formula; space group; theory; absorption of a small sphere in water (400 to 700 nm) [μm²/μm³]; absorption of a small sphere in water (700 to 1350 nm) [μm²/μm³]
triclinic As1 Au1 Te1; P-1; r²SCAN+rVV10; 13; 4.2
tetragonal Co1 Ge1 La1 Si2; I4mm; r2SCAN meta-GGA; 13; 4.0
orthorhombic Al2 Co1 Sc1; Cmcm; r2SCAN meta-GGA; 17; 5.8
tetragonal Mg5 Rh4 Zn1; P4/mmm; r2SCAN meta-GGA; 23; 4.6
orthorhombic Nb1 Pt2 Ta1; Cmmm; r2SCAN meta-GGA; 13; 4.3
trigonal As2 Hf3 P2 Ti1; P3m1; r2SCAN meta-GGA; 15; 5.7
tetragonal Co1 Pd1 Zr4; P4/mcc; r2SCAN meta-GGA; 15; 3.8
tetragonal La1 Nb2 Os2; I4/mmm; r2SCAN meta-GGA; 11; 5.5